DFT results

* slab model of the orthorhombic Pca21 HfO2 (100) surface (free-standing, 6 cation layers), P ∥ c, 1 HCl(ads) per face, 25 Å² cell: r2SCAN+rVV10 (remark: not checked against measurements; sensitive to the arrangement of H; the k-mesh can miss a band edge) bulk-referenced electron affinity (average of the two surfaces) 3.50 eV
* slab model of the orthorhombic Pca21 Hf0.5Zr0.5O2 (111) surface (free-standing, 2 cation layers), polar axis [001], Hf planes alternating with Zr planes, O → 2 F substitution at a coverage of 4 per 45 Å² on each surface: one-shot HSE06 on r2SCAN+rVV10 orbitals and geometries (remark: not checked against measurements; it may have no barrier to the lower form; only metastable; the k-mesh can miss a band edge) electron affinity χ of the positively poled surface, referenced to the bulk conduction band minimum 4.70 eV, bulk-based EA of the negatively polarized surface 5.13 eV